Within DFT (PBEsol), CdIn in Pmmn, No. 59 is found to have a longest In–X distance (X = first-shell neighbor) of 3.345 Å.

Al4GaInN6 in Cm, No. 8 (biaxially strained by -3% in the (010) plane) was studied in DFT (PBE), where its longest In–X distance (X = first-shell neighbor) equals 2.129 Å and its strain perpendicular to the (010) plane equals 2.254 %.

Within DFT (PBE), GaIn2Sb3 in Pm, No. 6 (+1.5% uniaxial deformation along [001]) is found to have a longest In–X distance (X = first-shell neighbor) of 2.900 Å and an average lateral strain of -0.304 %.

ordered In0.8Ga0.2P in Imm2, No. 44 (+1.5% uniaxial deformation along [001]) was studied in DFT (PBEsol), where its longest In–X distance (X = first-shell neighbor) equals 2.556 Å and its average lateral strain equals -0.514 %.

Within DFT (PBEsol), I2InNaO6 in Pc, No. 7 (biaxially strained by +0.75% in the (001) plane) is found to have a longest In–X distance (X = first-shell neighbor) of 2.200 Å and a strain perpendicular to the (001) plane of -0.720 %.

Within DFT (PBEsol), Al5As6Ga2InSb2 in Pm, No. 6 (-1% uniaxial deformation along [010]) is found to have a longest In–X distance (X = first-shell neighbor) of 2.776 Å and an average lateral strain of 0.256 %.

GaInSeTe in Ima2, No. 46 (+1% uniaxial deformation along [100]) was studied in DFT (r2SCAN), where its longest In–X distance (X = first-shell neighbor) equals 3.599 Å and its average lateral strain equals -0.266 %.

ordered In0.875Ga0.125 in Cmmm, No. 65 (-0.75% uniaxial deformation along [100]) was studied in DFT (PBE), where its longest In–X distance (X = first-shell neighbor) equals 3.442 Å and its average lateral strain equals 0.208 %.

Within DFT (PBEsol), ordered In0.5Ga1.5O3 in Cm, No. 8 (biaxially strained by +1% in the (010) plane) is found to have a longest In–X distance (X = first-shell neighbor) of 2.212 Å and a strain perpendicular to the (010) plane of -0.615 %.

Within DFT-LDA, Ag2GaInTe4 in Fmm2, No. 42 (+1.2% uniaxial deformation along [010]) is found to have a longest In–X distance (X = first-shell neighbor) of 2.818 Å and an average lateral strain of -0.422 %.

Within DFT (PBEsol), Au3In in Pmmn, No. 59 (+2.4% uniaxial deformation along [100]) is found to have a longest In–X distance (X = first-shell neighbor) of 2.961 Å and an average lateral strain of -1.020 %.

Within DFT (PBEsol), ScInAlGaN4 in Imma is found to have a longest In–X distance (X = first-shell neighbor) of 2.291 Å.